1. rearranged form of amorphous HfO2 with F, then modified (O replaced by 2 F: 3.3 per nm²), recoil ejection of HfF5 from the surface, single trajectory, E_recoil = 15.99 eV, HfF5 with its bridging ligands kicked collectively along the outward normal, 1 Hf–O + 1 Hf–F + 4 F–Hf bonds to the surface, Hf depth 2.21 Å below the top atom, cell area 1.19 nm², 0 K: r2SCAN molecular dynamics (remark: may be off, as the trajectory didn't conserve energy well; a learned potential made the glass) HfF5 restoring force (t = 141.78 fs) 0.97 eV/Å, HfF5 restoring force (t = 167.52 fs) 0.50 eV/Å, HfF5 restoring force (t = 194.36 fs) 0.34 eV/Å, HfF5 restoring force (t = 221.36 fs) 0.42 eV/Å, HfF5 restoring force (t = 248.36 fs) 0.39 eV/Å, HfF5 restoring force (t = 274.94 fs) 0.30 eV/Å